DFT results

## Ta2BaO6 (P4/mmm, No. 123)
PBEsol results
remark: doubtful: two programs disagree under PBEsol
phonon thermal conductivity along the c-axis at room temperature: 4.902 W/m·K
birefringence n∥ − n⊥ relative to the optic axis: -0.035

## BaNiO3 (P63mc)
HSE06 results
calculated band gap Eg: 3.2 eV

## PbHf2 (I4/mmm, No. 139)
LDA results
volume: 21 Å³ per atom

## ordered Mg0.25Zn0.75Se0.25Te0.75 (Pmm2, No. 25)
r²SCAN results
a: 4.311 Å
cell parameter along the b axis: 8.574 Å
lattice parameter c: 6.090 Å
D_calc: 5.032 g/cm^3
mean nearest-neighbor separation: 2.573 Å